First-principles data

compound, space group, method, states at the Fermi level [per eV per atom]
Hf3In, Pm-3m, DFT-r2SCAN, 0.74
AlHf2Ta, P4/mmm, DFT-r2SCAN, 0.90
InRhU, P-62m, DFT-r2SCAN, 0.99
RhRu6Ta5, Immm, DFT-r2SCAN, 0.51
La3Cu4In7, C2/m, DFT-r2SCAN, 0.45
GeSe4Ta, C2/m, r²SCAN+rVV10, 0.34
Zr2AuZn, P4/mmm, DFT-r2SCAN, 0.88
Ba2GePdRh, P4/nmm, DFT-r2SCAN, 0.37